Simulation summary

TiZr₃Se₂Te₆ (P2/m), +1% biaxial strain parallel to (001); rVV10; V/N: 29.8 Å3/atom